DFT results

Formula; Space group; Case; Theory; Remark; Result
tetragonal Zr2CoNiSb2(110); I-42d, no. 122; d_slab = 4.3 Å; GGA-PBEsol; -; density of states N(E) averaged over approximately E_F ± 0.2 eV 1.444 states/eV per atom
AuGa; -; (10-10) film, about 10 Å thick, with Si for the outermost Ga; HSEsol+SOC; doubtful; density of states N(E) averaged over approximately E_F ± 0.2 eV 0.285 states/eV per atom
tetragonal NbAuAl; I4mm, no. 107; -; HSE; -; "density of states N(E) averaged over approximately E_F ± 0.2 eV 0.449 states/eV per atom; ⟨v_F⟩ 4.723 10⁵ m/s"
AuBi; -; (001)-cut slab, ~12 Å thick, outermost Au replaced by Cu; r²SCAN; -; density of states N(E) averaged over approximately E_F ± 0.2 eV 0.387 states/eV per atom
tetragonal PdFeOTe(100); P4/nmm, no. 129; d_slab = 5.8 Å; GGA-PBEsol; -; "density of states N(E) averaged over approximately E_F ± 0.2 eV 0.645 states/eV per atom; spin polarization ratio near the Fermi energy -41.69 %; highest spin moment of any atom 3.075 μB"
tetragonal TiVAl2(110); P4/mmm, no. 123; d_slab = 5.8 Å; r2SCAN+rVV10; doubtful; "density of states N(E) averaged over approximately E_F ± 0.2 eV 0.472 states/eV per atom; spin polarization ratio near the Fermi energy -31.52 %; highest spin moment of any atom 1.916 μB"
Ca3RhIn3Ge2; P-62m; -; GGA-PBEsol; -; density of states N(E) averaged over approximately E_F ± 0.2 eV 0.608 states/eV per atom
tetragonal Ru2IrSi3(101); P4/mmm, no. 123; d_slab = 8.4 Å; r²SCAN; -; density of states N(E) averaged over approximately E_F ± 0.2 eV 0.394 states/eV per atom
RhPtPd2Ga2; -; (110) film, about 7 Å thick (on the ordered crystal's own axes); GGA-PBEsol; -; density of states N(E) averaged over approximately E_F ± 0.2 eV 0.599 states/eV per atom
monoclinic PtPdZn4; C2/m, no. 12; -; r2SCAN+SOC; -; density of states N(E) averaged over approximately E_F ± 0.2 eV 0.269 states/eV per atom
orthorhombic Sc3Hf4Zr4(110); Immm, no. 71; d_slab = 7.7 Å; r²SCAN; -; density of states N(E) averaged over approximately E_F ± 0.2 eV 1.565 states/eV per atom
rhombohedral YScPd4Sn2(11-20); R-3m, no. 166; d_slab = 4.6 Å; r²SCAN; doubtful; density of states N(E) averaged over approximately E_F ± 0.2 eV 0.441 states/eV per atom
monoclinic CrFe2Pd8(001); C2/m, no. 12; d_slab = 11.6 Å; HSE; not the ground state; "density of states N(E) averaged over approximately E_F ± 0.2 eV 0.379 states/eV per atom; spin polarization ratio near the Fermi energy -33.43 %; highest spin moment of any atom 3.804 μB"
hexagonal Hf4AlC2Se(11-20); P-6m2, no. 187; d_slab = 6.6 Å; DFT-LDA; -; density of states N(E) averaged over approximately E_F ± 0.2 eV 0.585 states/eV per atom
PdSnSe2; -; (11-20) film, about 8 Å thick (on the ordered crystal's own axes), with Ge for the outermost Sn; r²SCAN; -; density of states N(E) averaged over approximately E_F ± 0.2 eV 0.572 states/eV per atom
tetragonal CaSc4Ga5(110); P4/mmm, no. 123; d_slab = 9.5 Å; r²SCAN; -; density of states N(E) averaged over approximately E_F ± 0.2 eV 0.552 states/eV per atom